{"compound": "Li3Ni3TiO8", "space_group": "C2/c, no. 15", "method": "PBE+U", "largest spin moment on one atom [μB]": 1.750}
{"compound": "EuMn6Fe6B6", "space_group": "R-3m, no. 166", "method": "PBE+U", "largest spin moment on one atom [μB]": 6.660}
{"compound": "Li2VAlO4", "space_group": "P2/m, no. 10", "method": "GGA-PBE", "largest spin moment on one atom [μB]": 1.794}
{"compound": "BiRuFe2O6", "space_group": "R3, no. 146", "method": "HSE03", "largest spin moment on one atom [μB]": 4.107}